| crystal | space group | theory | remark | mixing energy relative to ScHBrI and ScFBrI in the R3m structure [meV per atom] |
|---|---|---|---|---|
| Sc₃H₂FBr₃I₃ | Cm, #8 | LAK | doubtful: it includes the strain energy of another functional's geometry | -2.153 |